DFT results

Compound & Space group & System & Theory & Result & observed \\
\hline
Mo2AlB2 & P4/mbm & (310) surface & r2SCAN & E$_{surf}$ 2.82 J/m^2 & - \\
ZnCr$_{4}$TeS$_{7}$ & R3m & - & r2SCAN & bulk modulus K 67 GPa & - \\
AsP$_{14}$S$_{2}$ & Pc & - & r2SCAN+rVV10 & density 2.61 g/cc; E$_{compound}$ − E$_{competing}$ phases 40 meV atom⁻¹; cohesive energy 3.47 eV atom⁻¹ & - \\
antiperovskite La$_{3}$SnC(3 1 0) & - & - & r2SCAN+rVV10 & E$_{surf}$ 1.07 J/m^2 & - \\
KSr7Ir4Ta4O24 & P1 & neutral O vacancy, O-rich & r2SCAN & E$_{form}$ 4.29 eV & - \\
GdYBi22Cu8O48 & P1 & - & r2SCAN+U & bulk modulus K 59 GPa & - \\
Cu$_{4}$Mg$_{3}$TeO$_{8}$ & C2/m & - & HSE06 & net spin moment 0.00 μB per atom & - \\
NaCl-type baria & - & spin polarisation off & r2SCAN+rVV10 & formation energy from the elements -2.83 eV atom⁻¹ & BaO (Fm-3m): formation enthalpy -554 kJ/mol, or -2.87 eV/atom (298 K) \\
As$_{4}$S$_{3}$ (tetraarsenic trisulfide) & P2$_{1}$/m & - & r2SCAN+rVV10 & density 3.53 g/cc; cohesive energy 3.19 eV atom⁻¹ & As4S3 (dimorphite (II), Pnma): density 3.6 g/cm³ (synthetic) \\
LiFeO$_{2}$ (lithium iron dioxide) & Fd$\bar{3}$m & - & r2SCANh & theoretical energy gap 1.80 eV & - \\
KBa$_{7}$Bi$_{3}$Te$_{3}$ & R3 & - & r2SCAN+rVV10 & net spin moment 0.00 μB per atom & - \\
Tl$_{2}$V$_{2}$O$_{7}$ & P2$_{1}$/c & - & r2SCAN+U & bulk modulus K 34 GPa & - \\